First-principles data

[PBEsol] rutile NiF2, +1% biaxial strain parallel to (001) (remark: doubtful; without LO-TO splitting): maximum zone-center phonon frequency (no LO-TO splitting) = 418 cm-1
[PBE] AlCuSiSe4 (I-4), (001) plane strained biaxially by +3%, remaining dimensions unchanged (remark: without LO-TO splitting): maximum zone-center phonon frequency (no LO-TO splitting) = 377 cm-1
[optB86b-vdW] BaHg (Pm-3m), +2% biaxial strain in the (001) plane (remark: without LO-TO splitting): maximum zone-center phonon frequency (no LO-TO splitting) = 72 cm-1
[PBEsol] ZrN (P63/mmc), +1% uniaxial strain along [0001], other dimensions held (remark: without LO-TO splitting): maximum zone-center phonon frequency (no LO-TO splitting) = 446 cm-1